## tetragonal Zr8Cu2GaPd (space group P422)
AM05 results
remark: doubtful: it includes the strain energy of another functional's geometry
energy of mixing from Zr4CuGa and Zr4CuPd in the I422 structure: 16.18 meV/atom